Computed values

compound, symmetry, case, theory, remark, result, experiment
ordered LaGa0.5Al3.5, P4mm, "Ce_La center (next to 12 Al and 4 Ga), 1 in every 8 substituted", PET-OMat-S (machine-learned potential), -, ΔE_sub 0.4 eV, -
ordered Mg0.25Zn0.75O, P21/m, "(0 1 0) surface plane, film thickness 6.0 Å", DFT (PBEsol), doubtful: the cell isn't fully relaxed, electron affinity 4.5 eV, -
PtCu6, R-3m, -, optB88-vdW, -, DOS near EF (about ±0.2 eV) 0.300 states/eV per atom, -
Ca3Ag2Zn2P4, P-3m1, "La_Ca center (next to 3 Ag, 6 P and 3 Zn), 1 in every 9 substituted", hybrid DFT (HSE06), doubtful: it includes the strain energy of another functional's geometry, ΔE_sub -0.1 eV, -
BaZrO3, Imma, "Bi_Zr center, 1 in every 8 substituted", HISS, doubtful, theoretical max. energy gap near EF 2.168 eV; total spin magnetic moment of the cell 0.500 μ_B; largest local magnetic moment (spin contribution) 0.104 μ_B, "undoped BaZrO3 (cubic perovskite, Pm-3m): band gap 5.3 eV"
K2PdF4, C2/m, "(110) surface, 5.0 Å film", hybrid DFT (HSE06), -, theoretical min. direct gap 4.302 eV, -
Ca2Ti2SnO8, C2/m, -, hybrid DFT (HSE06), -, theoretical VBM–CBM gap 4.6 eV, -
YPdNiIn, F-43m, "(1 1 0) surface plane, film thickness 4.6 Å", hybrid DFT (HSE06), -, theoretical VBM–CBM gap 0.0 eV, -
HgZn2S3, Pmm2, "neutral Va_Zn center (site 1 of 3), 48 atoms per supercell", r2SCAN+SOC, -, theoretical max. energy gap near EF 1.340 eV; theoretical E_LUMO − E_HOMO 0.000 eV, -
TaRh4Al5, P4/mmm, -, DFT (PBEsol), -, enthalpy of formation -0.9 eV/atom, -
RhAuIn4, P4/mmm, "(1 0 1) surface plane, film thickness 7.4 Å", BEEF-vdW, -, WF 4.2 eV, -
Ca4Bi4O8ICl3, Cm, -, hybrid DFT (HSE06), -, enthalpy of formation -2.0 eV/atom, -
Ag2HgGeS3Se, Cm, -, DFT (PBEsol), without LO-TO splitting, highest-frequency Γ mode without LO–TO splitting 358 cm⁻¹, -
MgLaPtGe2, I-4m2, "neutral Va_La center, 25 atoms per supercell", AM05, -, DOS near EF (about ±0.4 eV) 0.323 states/eV per atom, -
Ta4AlS8, I-4m2, "neutral Va_S center (3-fold site), 26 atoms per supercell", DFT (PBEsol), -, DOS near EF (about ±0.4 eV) 0.390 states/eV per atom, -
MgNb2Ir3, P4/mmm, -, DFT (LDA), -, DOS near EF (about ±0.4 eV) 0.732 states/eV per atom, -
double perovskite Ca2CrSbO6, -, -, DFT (r2SCAN), -, shortest nearest-neighbor distance 1.979 angstrom, -
ZnIn2SnO6, R3, "neutral In interstitial, 40-atom cell, from the pure elements", DFT (PBEsol), -, defect formation energy 4.3 eV, -
Ni2SnSb, P-6m2, -, DFT (PBEsol), -, bulk elastic modulus 132 GPa, -
TiNb2Si2, P4/mbm, "(100) surface, 10.0 Å film", PET-MAD-S 1.6 (machine-learned potential), -, γ_surf 2.9 J m⁻², -
Zr2Ta3C5, C2/m, "N_C center (site 3 of 3), 1 in every 15 substituted", hybrid DFT (HSE06), -, DOS near EF (about ±0.4 eV) 0.193 states/eV per atom, -
Mg2Y3CrS8, R-3m, "neutral Va_Mg center, relative to the pure elements, supercell of 28 atoms", r2SCAN+rVV10, -, defect formation energy 5.8 eV, -
YbHg, Pm-3m, "Ti_Yb center, 1 in every 16 substituted", BEEF-vdW, doubtful: it includes the strain energy of another functional's geometry, ΔE_sub 2.0 eV, -
YSc2Hf3N6, C2/m, "(0 1 0) surface plane, film thickness 9.6 Å", r2SCAN+D3(BJ)+SOC, -, DOS near EF (about ±0.2 eV) 0.478 states/eV per atom, -
CdI2-type SiS2, P-3m1, "vanadium substitutional on Si, 1 in every 9 substituted", PBEsol+DMFT, -, largest screened d-shell local moment in the paramagnetic phase 1.088 μ_B; maximum instantaneous local moment of a d shell 1.818 μ_B, -
Ca2Hf3O8, C2/m, "(1 0 0) surface plane, film thickness 10.5 Å", DFT (PBEsol), doubtful: two programs disagree under PBEsol, electron affinity 1.1 eV, -
Zr2NbIn, -, "(110) film, ~12 Å thick, outermost In replaced by Sn", MS-B86bl, -, WF 4.2 eV, -
auricupride (AuCu3), -, "Ga_Cu center, 1 in every 24 substituted", DFT (LDA), doubtful, DOS near EF (about ±0.4 eV) 0.277 states/eV per atom, -
Zr6AuBi2, P31m, "Hf_Zr center (11-fold site), 1 in every 18 substituted", AM05, -, DOS near EF (about ±0.4 eV) 0.755 states/eV per atom, -
Mn2Pd12BiSb, I4/mmm, -, PET-OMat-S (machine-learned potential), -, polycrystalline shear wave velocity 2.052 km/s; elastic-constant Debye temperature TD 272.0 K, -
BaCaMg, I4mm, "Ag substituting for Mg, 1 in 9", N12-SX, -, DOS near EF (about ±0.4 eV) 0.875 states/eV per atom, -
Ba2HfSe4, I4/mmm, "(1 0 0) surface plane, film thickness 7.7 Å", hybrid DFT (HSE06), -, theoretical VBM–CBM gap 1.6 eV, -